First-principles data

Crystal & Method & Re-C distance (new bond in the first product) [Å] & Re-C Mayer bond order (new bond in the first product) & Hirshfeld charge on the Re in the first product [e] & Al-F distance (new bond in the second product) [Å] & Al-F Mayer bond order (new bond in the second product) & Hirshfeld charge on the Al in the second product [e] \\
\hline
ligand-exchange pathway from ReF$_{6}$ + Al(CH$_{3}$)$_{3}$ to Re(CH$_{3}$)F$_{5}$ + Al(CH$_{3}$)$_{2}$F in the gas phase & ωB97X-D3(BJ) & 2.08 & 1.08 & 0.84 & 1.67 & 1.06 & 0.65 \\